TASK run on (110) IrMoZrHf surface in No. 216, 11.5 Å slab finished: density of states within about 0.2 eV of the Fermi energy = 0.818 states/eV per atom
AM05 run on (112̄0) GaCuMn surface in No. 187, 4.1 Å slab finished: work function φ = 4.40 eV
hybrid DFT (HSE06) run on (112̄0) Zn₃MgTe₄ surface in No. 156, 6.5 Å slab finished: E_vac − E_VBM = 6.06 eV
hybrid DFT (HSE06) run on Hf2ZrRh in P4/mmm finished: density of states within about 0.4 eV of the Fermi energy = 0.764 states/eV per atom
GW (G0W0 from r2SCAN) run on Pd₂Ba₂SeS₃ in No. 6 finished: calculated band gap Eg = 0.97 eV
DFT (r2SCAN) run on Fe₂Ti₂Zr₂As₃ in No. 38 finished: mean nearest-neighbour (NN) distance of zirconium for a coordination number of 11 = 2.886 Å
hybrid DFT (HSE06) run on rock-salt NbC in No. 225, In_{Nb}, on 1 of 16 sublattice sites finished: density of states within about 0.4 eV of the Fermi energy = 0.301 states/eV per atom
DFT (r2SCAN) run on Be2SSe in P-4m2, P substituting for S, 1 in 16 finished: total spin magnetic moment of the cell = 1 μB, largest on-site spin moment = 0.295 μB
PET-MAD-S 1.6+D3(BJ) (machine-learned potential) run on Br₂ICl in No. 12 finished: average volume per atom = 32.5 Å3/atom
DFT (PBEsol) run on SnZnO₃ in No. 5 finished: average volume per atom = 16.7 Å3/atom
TM run on In₃YLa₂Te₆ in No. 12, Te_{In}⁰ (site 1 of 2), vs. pure elements, 36 atoms/cell (remark: doubtful: it includes the strain energy of another functional's geometry) finished: energy of formation = 0.69 eV
LAK run on Hf2NbC3 in P-3m1, neutral Nb-on-Hf antisite, 24-atom cell, from the pure elements (remark: doubtful: it includes the strain energy of another functional's geometry) finished: energy of formation = 0.79 eV
vdW-DF3-opt1 run on Cu₅Sc in No. 216, V_{Cu}⁰ (16-fold site), 48-atom supercell (remark: doubtful: a label or description may not fit the structure that was computed) finished: density of states within about 0.4 eV of the Fermi energy = 0.516 states/eV per atom
vdW-DF2 run on (101) Ga₂Sr₃O₆ surface in No. 139, 3.8 Å slab finished: calculated lowest direct bandgap = 2.024 eV
rSCAN run on NbTi₃Ge₅Si₃ in No. 3, V_{Ge}⁰ (next to 8 Ge, 2 Nb, 1 Si and 3 Ti), 36-atom supercell finished: density of states within about 0.4 eV of the Fermi energy = 0.390 states/eV per atom
optB88-vdW run on Al₄Ni₂IrRu in No. 166, In_{Ir}, on 1 of 4 sublattice sites finished: density of states within about 0.4 eV of the Fermi energy = 0.466 states/eV per atom
PBE0@PBE run on (112̄0) TlBa₂PCl₂ surface in No. 187, 6.7 Å slab finished: E_vac − E_VBM = 3.41 eV
DFT (PBEsol) run on Cd₆SSeTe₄ in No. 156 finished: calculated maximum bandgap in the neighbourhood of the Fermi energy = 0.211 eV, calculated HOMO-LUMO gap = 0.211 eV
DFT (r2SCAN) run on (101) Fe₈Si surface in No. 139, 9.3 Å slab finished: net magnetic moment μ = 2.34 Bohr magnetons per atom
HSE03 run on Ga₄Zn₇Ag in No. 164, V_{Ga}⁰ (site 2 of 2), 48-atom supercell finished: density of states within about 0.4 eV of the Fermi energy = 0.284 states/eV per atom
r2SCAN+SOC run on Rh₂Te in No. 157, V_{Te}⁰ (site 2 of 2), 27-atom supercell, Rh-rich conditions (remark: doubtful: it includes the strain energy of another functional's geometry) finished: energy of formation = 2.54 eV
DFT (PBEsol) run on PtPd4Cu4 in I4/mmm finished: bulk modulus B0 = 195 GPa
DFT (PBEsol) run on FrGaS2 in C2/c, (001) surface, 5.4 Å film finished: E_vac − E_VBM = 4.80 eV
PBE0-1/3 run on Ac₂MgO₄ in No. 139, V_{Ac}⁰, 35-atom supercell finished: calculated maximum bandgap in the neighbourhood of the Fermi energy = 3.837 eV, calculated HOMO-LUMO gap = 1.642 eV, total spin magnetic moment of the cell = 3 μB, largest on-site spin moment = 0.752 μB
DFT (r2SCAN) run on HgZnS2 in I-42d, Ga substituting for Zn, 1 in 8 finished: cell length a = 5.724 Å, c-axis lattice parameter = 11.13 Å, average distance from the dopant site to its 4 nearest neighbors = 2.311 Å, change in average atomic volume = 1.299 %
hybrid DFT (HSE06) run on (112̄0) InZr₂N surface in No. 166, 8.1 Å slab (remark: doubtful: it includes the strain energy of another functional's geometry) finished: E_surf = 1.70 J/m^2
hybrid DFT (HSE06) run on Mg2La3Pt2AuIn in Amm2 finished: density of states within about 0.2 eV of the Fermi energy = 0.571 states/eV per atom
DFT (PBEsol) run on TiSn₂O₄ in No. 135, Ta_{Ti}, on 1 of 4 sublattice sites (remark: doubtful: the cell isn't fully relaxed) finished: total spin magnetic moment of the cell = 0.444 μB, largest on-site spin moment = 0.159 μB
DFT (PBEsol) run on GaBiO₃ in No. 26 (remark: without LO-TO splitting) finished: maximum zone-center phonon frequency (no LO-TO splitting) = 665 cm^-1
DFT (PBEsol) run on WTa₂Ge₃Si₃ in No. 5 finished: lowest q = 0 optical phonon frequency ν_opt (minus sign if imaginary) = 106.4 cm^-1
DFT (PBEsol) run on NaRb₂P in No. 194, V_{Na}⁰, vs. pure elements, 32 atoms/cell finished: energy of formation = 1.17 eV
DFT (PBEsol) run on Y5TeSe5 in C2/m finished: density of states within about 0.4 eV of the Fermi energy = 0.353 states/eV per atom, GH = 37.07 GPa, Young's modulus (Voigt–Reuss–Hill average) = 93.52 GPa, ν_VRH = 0.262, polycrystalline longitudinal elastic wave velocity vl = 4.508 km/s, transverse elastic wave velocity in the polycrystal = 2.562 km/s